DFT results

crystal  system  method  remark  result
amorphous Ga-Zn oxide (Ga:Zn = 2:1)  O atom (neighbours Ga at 1.81 Å (which has 4 O), Ga at 1.84 Å (5 O), Zn at 2.06 Å (4 O); 3.53 Å from the defect) at an O vacancy (charge 0; the missing O was bonded to 2 Ga and 1 Zn; nearest metals Ga at 1.4 Å, Ga at 1.6 Å, Zn at 2.4 Å, Ga at 3.1 Å and Ga at 3.3 Å)  HSE06 on r²SCAN geometries  such values missed their lab check; a learned potential made the glass  quadrupole coupling C_Q of ¹⁷O -4.87 MHz; field-gradient asymmetry η 0.77
amorphous gallium zinc oxide with an atomic Ga:Zn ratio of 1:1  O atom (bonded to 2 Ga and 1 Zn; to 2 Ga and 2 Zn without the defect; 3.04 Å from the defect) at an O vacancy (charge +2; the missing O was bonded to 2 Ga and 1 Zn; nearest metals Zn at 2.5 Å, Ga at 2.9 Å, Ga at 2.9 Å, Zn at 2.9 Å and Ga at 3.1 Å)  r2SCAN  such values missed their lab check; a learned potential made the glass; includes a lasting rearrangement of the glass  quadrupole coupling C_Q of ¹⁷O 5.40 MHz; field-gradient asymmetry η 0.69
amorphous indium gallium oxide with an atomic In:Ga ratio of 1:2  O atom (bonded to 1 In and 3 Ga; to 3 Ga without the defect; 3.11 Å from the defect) at interstitial H (charge -1; as a hydroxyl; nearest metals Ga at 2.5 Å, Ga at 2.5 Å, Ga at 2.5 Å, Ga at 2.6 Å and In at 2.8 Å)  LAK on r²SCAN geometries  such values missed their lab check; a learned potential made the glass; metals trap two of the electrons, and in HSE06 such forms are almost never as stable as charge +1; includes a lasting rearrangement of the glass  quadrupole coupling C_Q of ¹⁷O -2.35 MHz
amorphous indium zinc oxide with an atomic In:Zn ratio of 2:1  O atom (bonded to 3 In and 1 Zn; 3.29 Å from the defect) at an O vacancy holding two H (charge +2; as one H on metal and a hydroxyl; the missing O was bonded to 4 In; nearest metals In at 1.9 Å, In at 2.0 Å, In at 2.4 Å, In at 2.6 Å and In at 3.3 Å)  HSE06 on r²SCAN geometries  such values missed their lab check; a learned potential made the glass; includes a lasting rearrangement of the glass  quadrupole coupling C_Q of ¹⁷O 3.08 MHz